Computed values

Ca2ScNbO6 (space group P21/c) by HSE06 → low-frequency dielectric constant 36.3
tetragonal In2SeS2 (space group I41md) by r2SCAN+rVV10 → low-frequency dielectric constant 7.7